We ran r2SCAN on Nb6IrAs (Pm-3, No. 200) and found that its volume is 17 Å³/atom. When Sr2FeRuO6 (C2/m) is calculated with PBE+U, the volume is 12 Å³/atom.